Ba6CoSc2Ta3O18 (R-3m) by r²SCAN with spin-orbit coupling → proportion of Rashba-type spin texture at the CB edge calculated with r²SCAN 0.00 %, valley splitting Δ_v of the valence band edge at the r²SCAN level 0.000 meV